First-principles data

According to r²SCAN+rVV10, CsICl [I4/mmm] has a density of 3.74 g/cm³ and a cohesive energy of 2.73 eV/atom.
At the r²SCAN+D4, averaged at 300 K level, Ag2CO3 [P21/m] shows a mean hole mass of 1.23 mₑ.